ZrWO5 (I4mm), at 2.5 GPa / LDA (remark: doubtful) / hole conductivity effective mass (directional harmonic mean) 1.543 m0
KLiTa2S6 (R3, no. 146) / PBEsol / hole conductivity effective mass (directional harmonic mean) 0.973 m0
La3YO6 (P3m1), -2% uniaxial strain along [1-100] / PBE (remark: doubtful) / hole conductivity effective mass (directional harmonic mean) 2.131 m0
GaAl2As3 (P3m1, no. 156), uniaxial strain ε = -0.8% along [1-100] / LDA / hole conductivity effective mass (directional harmonic mean) 0.177 m0 / E_strain 0.506 meV per atom / longitudinal stress in uniaxial tension (+) or compression (−) -0.897 GPa